r2SCAN gives NiAs-type ScTe (No. 194) an electronic density of states near the Fermi level (within about 0.4 eV) of 0.752 states/eV per atom.
PBEsol gives Hf6MnP2 (P-62m) a formation energy from the elements of -0.74 eV per atom.
HSE06 predicts that SrCoSi (No. 129) has an electronic density of states near the Fermi level (within about 0.2 eV) of 0.401 states/eV per atom.
MS0 gives a (100) slab of CaCo₂Si₂ (ca. 10 Å thick) an electronic density of states near the Fermi level (within about 0.2 eV) of 0.514 states/eV per atom.
HSE06 predicts that a (010) slab of Li₂ZrO₃ (No. 65) (slab thickness = 14.2 Å) has a ⟨d_NN⟩ of 2.002 angstrom, a film thickness (nucleus to nucleus) of 12.23 angstrom and a shortest interatomic contact of 1.905 angstrom.
r2SCAN predicts that SrMnSi (P4/nmm) has a volume of 24.7 Å3/atom.
HSE12s predicts that O3-LiMoO₂ has an electronic density of states near the Fermi level (within about 0.2 eV) of 0.198 states/eV per atom and an average Fermi velocity of 7.968 10⁵ m/s.
PBEsol gives C substituting for O (CO) in Ti₃Cu₃O (No. 227) (1/4 substitution) an electronic density of states near the Fermi level (within about 0.4 eV) of 0.867 states/eV per atom.
r2SCAN predicts that Bi substituting for S (site 3 of 3) in CdS (R3m) (1 in 12) has a lattice constant a of 4.181 angstrom, a c lattice constant of 31.20 angstrom, an average distance from the impurity site to the 4 nearest atoms of 2.812 angstrom and a ΔV/V (per-atom volumes) of 3.325 %.
HSE06 predicts that a (100) slab of Na₂UO₄ (No. 55) (slab thickness = 14.2 Å) has a calculated electronic band gap of 3.60 eV.
SevenNet-l3i5 (machine-learned potential) gives a neutral Ru vacancy defect (VRu) in HfRu₃C (No. 221) (40-site supercell, all Δμ = 0 relative to the elemental phases) a formation energy of 1.29 eV.
LDA gives Al₄AsPSb₂ (No. 10) an electronic density of states near the Fermi level (within about 0.4 eV) of 0.354 states/eV per atom.
HSE06 predicts that a (11-20) slab of Ta₄Al₂CN (No. 164) (slab thickness = 6.0 Å) has a workfunction of 3.77 eV.
r2SCAN gives ordered MgSe₀.₂Te₀.₈ (No. 119) a hole effective mass m_h* harmonically averaged over directions of 0.531 m_0.
MACE-MPA-0 (machine-learned potential) gives Pt substituting for Au (PtAu) (site 3 of 4) in Au₉CuIn₂ (No. 123) (1/18 substitution) a ΔE_sub of -0.34 eV.
HSE06 predicts that a (11-20) slab of Nb₂AuC (No. 160) (slab thickness = 7.8 Å) has a calculated electronic band gap of 0.00 eV.
r2SCAN+rVV10 predicts that neutral Fe on the S site (FeS) in RbFeS₂O₈ (No. 147) (36-site supercell, all Δμ = 0 relative to the elemental phases) (remark: not the ground state) has a formation energy of 3.40 eV.
LDA predicts that neutral Si on the Ga site (SiGa) in BaCaGa₂Si₂ (No. 194) (36-site supercell, all Δμ = 0 relative to the elemental phases) (remark: doubtful: it includes the strain energy of another functional's geometry) has a formation energy of 0.20 eV.
r2SCAN gives La₂Ni₃AgSi₄ (No. 115) a lattice constant a of 4.141 angstrom and a c lattice constant of 9.867 angstrom.
r2SCAN+rVV10 predicts that a (110) slab of Ni₂AgCu₅ (No. 25) (slab thickness = 4.2 Å) (remark: doubtful: it includes the strain energy of another functional's geometry) has a surface formation energy of 1.82 J m⁻².
WC gives Cs₄RhO₄ (No. 87) (remark: not the ground state; doubtful: it includes the strain energy of another functional's geometry) a formation energy from the elements of -1.33 eV per atom.
r2SCAN+D3(BJ)-ATM gives a (110) slab of SrZnSn₂ (No. 11) (slab thickness = 9.8 Å) (remark: doubtful: the cells may differ in a second way, such as a distortion that only some of them made, so their differences needn't come from the stated change) a workfunction of 3.63 eV.
vdW-DF2 predicts that P substituting for N (PN) (next to 1 Si) in HfGe₄SiN₈ (No. 160) (1/32 substitution) has a calculated maximum gap around the Fermi energy of 0.389 eV and a calculated highest occupied to lowest unoccupied eigenvalue gap of 0.389 eV.
optB86b-vdW gives the (10-10) surface of In2GaN3 (P-3m1) (11.0 Å film) a calculated electronic band gap of 0.00 eV.